{"formula": "Cu₂HfIn", "sg": "No. 225", "xc": "r2SCAN meta-GGA", "density [g/cm³]": 10.91, "energy above competing phases [meV/atom]": -14, "cohesive energy [eV/atom]": 4.35, "states at Fermi level [per eV per atom]": 0.30}
{"formula": "LaI₃", "sg": "No. 11", "xc": "r2SCAN meta-GGA", "density [g/cm³]": 4.83, "energy above competing phases [meV/atom]": 13, "cohesive energy [eV/atom]": 3.69, "measured": "LaI3 (Cmcm): density = 5.63 g/cm³, cohesive energy = 3.67 eV per atom (heats of formation)"}
{"formula": "Cs4ThO4", "sg": "I4/mmm", "xc": "r2SCAN meta-GGA", "density [g/cm³]": 6.75, "cohesive energy [eV/atom]": 4.28}
{"formula": "IrSeI", "sg": "No. 186", "xc": "r2SCAN+rVV10", "density [g/cm³]": 8.92, "cohesive energy [eV/atom]": 4.10}
{"formula": "CuCrO(PO₄)", "sg": "No. 15", "xc": "r2SCAN+U", "density [g/cm³]": 4.47}
{"formula": "Hg3F7", "sg": "C2/m", "xc": "r2SCAN meta-GGA", "density [g/cm³]": 8.21, "energy above competing phases [meV/atom]": 41, "cohesive energy [eV/atom]": 2.19}
{"formula": "Sr2CoO3F", "sg": "P4/nmm", "xc": "DFT (PBE)", "density [g/cm³]": 5.15, "energy above competing phases [meV/atom]": 46, "cohesive energy [eV/atom]": 5.06, "states at Fermi level [per eV per atom]": 0.55}
{"formula": "PbVO₃", "sg": "No. 129", "xc": "r2SCAN meta-GGA", "density [g/cm³]": 6.67, "cohesive energy [eV/atom]": 5.14}
{"formula": "Cs₂AgTaS₄", "sg": "No. 22", "xc": "r2SCAN+rVV10", "density [g/cm³]": 4.49, "energy above competing phases [meV/atom]": 6, "cohesive energy [eV/atom]": 4.42}
{"formula": "LiCl", "sg": "P42/mnm", "xc": "r2SCAN meta-GGA", "density [g/cm³]": 1.65, "cohesive energy [eV/atom]": 3.50, "measured": "LiCl (Fm-3m): density = 2.068 g/cm³ (single crystal, 295 K), cohesive energy = 682 kJ/mol (heats of formation)"}
{"formula": "ScMn₂FeIr₄", "sg": "No. 65", "xc": "r2SCAN meta-GGA", "density [g/cm³]": 13.99, "energy above competing phases [meV/atom]": 68, "cohesive energy [eV/atom]": 5.96, "states at Fermi level [per eV per atom]": 0.50}
{"formula": "KSr₂SbI₂", "sg": "No. 164", "xc": "r2SCAN meta-GGA", "density [g/cm³]": 3.93, "energy above competing phases [meV/atom]": 1, "cohesive energy [eV/atom]": 3.21}